Simulation summary

gaseous HNO3⁻, doublet, much stretched, anion of: nitric acid | ωB97X-D3(BJ) | minimum internuclear distance r$_{min}$(N–O): 1.217 Å | minimum internuclear distance r$_{min}$(O–H): 0.965 Å
gaseous NO3⁺, triplet, in loosely held pieces, cation of: the neutral radical of the nitrato ligand | ωB97X-D3(BJ) | minimum internuclear distance r$_{min}$(N–O): 1.111 Å